[rev-vdW-DF2] RuO4 adsorbed on TiN(111), with a full layer of O in the places of the next N, coverage 1.08 per nm², intact (remark: an idealized termination; a bond of the surface opens): length of the shortest adsorbate-to-surface O-Ti bond = 1.76 angstrom
[r2SCAN+rVV10] OH adsorbed on hydroxylated anatase TiO2(001), with 4.7 terminal OH per nm², molecularly adsorbed at 0.78 per nm² (remark: the real surface's reconstruction is left out): length of the shortest adsorbate-to-surface O-Ti bond = 2.19 angstrom, largest O-H bond length change, adsorbed minus free molecule = -0.001 angstrom
[rev-vdW-DF2] SO2 on clean C54-TiSi2(001), molecularly adsorbed at 0.64 per nm² (remark: the thin slab distorts; the surface is metastable, as it has a lower form; at best metastable, as a reacted form is lower in r2SCAN+rVV10): length of the shortest adsorbate-to-surface O-Ti bond = 2.03 angstrom